C2F3⁻ + F dissociation channel of electron attachment to an isolated C2F4 molecule, parent molecule: tetrafluoroethylene
functional: CCSD(T)//ωB97X-D3(BJ)
remark: not checked against measurements
thermodynamic threshold energy at 0 K: 3.03 eV

gas-phase dissociative electron attachment e⁻ + BMe2F → BMeF⁻ + CH3
functional: PBE0-D3(BJ)//ωB97X-D3(BJ)
remark: not checked against measurements
thermodynamic threshold energy at 0 K: 4.21 eV

gas-phase dissociative attachment (e + SnCl3(O2CH) → O2CH + SnCl3⁻)
functional: r²SCAN-D4//ωB97X-D3(BJ)
remark: not checked against measurements
thermodynamic threshold energy at 0 K: -0.70 eV

dissociative electron attachment to gas-phase NbF3 yielding F⁻ and NbF2
functional: CCSD(T)//ωB97X-D3(BJ)
remark: not checked against measurements; a ground state's spin is unsure
thermodynamic threshold energy at 0 K: 2.32 eV